Simulation summary

According to r2SCAN+rVV10, CBr4 in No. 121 has a net spin moment of 0.00 μB per atom.